Computed values

Experimentally, Fe2O3 (hematite, R-3c) has a Curie-Weiss temperature of -2940 K. Calculations on post-perovskite Fe$_{2}$O$_{3}$ with r2SCAN meta-GGA yield a paramagnetic Curie–Weiss temperature of -811 K and a magnon energy bandwidth of 115 meV.
Calculations on Sr3IrO6 in R-3 with r2SCAN meta-GGA yield a paramagnetic Curie–Weiss temperature of -95 K.
Experimentally, Sr2VO4 (phase not stated) has a Curie-Weiss temperature of -46 K (powder, fit 110-320 K, above the transition, 50 kOe, Curie-Weiss fit of susceptibility). With r2SCAN+U, we obtain for Sr$_{2}$VO$_{4}$ in P2$_{1}$/c, #14 a paramagnetic Curie–Weiss temperature of 2.0 K.
With r2SCAN meta-GGA, we obtain for BaGdF$_{5}$ in C2/c, #15 a paramagnetic Curie–Weiss temperature of -0.22 K.